We ran rev-vdW-DF2 on the band of the Si-O stretch of OH bonded to Hf and Si (one mode per cell) at the reacting site after the step Hf-O-H* + Ti(OMe)4 → Hf-O-Ti(OMe)3* + MeOH (earlier: HfCl4 binds at O-H and loses Cl as HCl, then H2O replaces the grafted group's Cl with OH, releasing HCl (three times)) on hydroxylated α-cristobalite SiO2(101) (single silanols, 4.9 OH/nm²) (1.6 nm² cell) (remark: such values missed their lab check in r2SCAN+rVV10; the product may have lower forms) and found that its wave number (harmonic) is 819 1/cm.
When an O atom (bonded to 3 In and 1 Ga; 3.44 Å from the defect) at interstitial H (charge -1; as a hydroxyl; nearest metals Ga at 2.4 Å, In at 2.5 Å, In at 2.6 Å, Ga at 3.1 Å and In at 3.2 Å) in In-Ga-O in the amorphous phase (In:Ga at. ratio 1:1) is calculated with DFT-r2SCAN (remark: not checked against measurements; a learned potential made the glass; metals trap two of the electrons, and in HSE06 such forms are almost never as stable as charge +1; includes a lasting rearrangement of the glass; without the cell's charged background, about 0.2 eV higher per unit of positive charge; with the core hole its sign may differ), the O 1s binding energy shift without final-state effects, relative to the O average in the defect-free film is 0.51 eV and the O 1s BE shift (initial state only, same atom, defective minus pristine) is -0.06 eV.